Compound & Symmetry & System & Theory & Remark & A$_{iso}$(¹²⁵Te) [MHz] & Anisotropic ¹²⁵Te hyperfine constant b (A∥ = a + 2b) [MHz] \\
\hline
zinc-blende GaP & F-43m & Te on P's site next to a vacancy of Ga, charge +1, spin 3/2, about C3v symmetry, nucleus: Te with 3 Ga at 2.68 Å, part of the defect, 3.52 Å from the atom with the most spin & PBEsol on HSE06 geometries & the ground state is unsure; not a gapped ground state in this method; the isotropic part lacks core polarization; in a test radical the isotropic part was over 25% off the all-electron value & -573 & -50.1 \\
silicon (Si) & - & pair made of Te at a substitutional site and Zn at a substitutional site, charge +1, spin 1/2, about Cs symmetry, nucleus: Te with 3 Si at 2.58 to 2.59 Å and 1 Zn at 2.69 Å, part of the defect, 3.94 Å from the atom with the most spin & r²SCAN on HSE06 geometries & probably depends on the cell's size; the isotropic part lacks core polarization; in a test radical the isotropic part was over 25% off the all-electron value & 19.8 & -6.13 \\